Simulation summary

beta-Si3N4 (P63/m, hexagonal), defect pair of magnesium at the silicon position and a silicon-on-nitrogen antisite defect (MgSi–SiN), S = 1/2 center of charge 0 and roughly Cs symmetry, on the N site coordinated by 3 Si at 1.73 Å on average
functional: DD-PBE0 on HSE06 geometries
integrated spin density summed over all Mg sites: 0.13 electrons
integrated spin density summed over all N sites: 0.28 electrons
integrated spin density summed over all Si sites: 0.59 electrons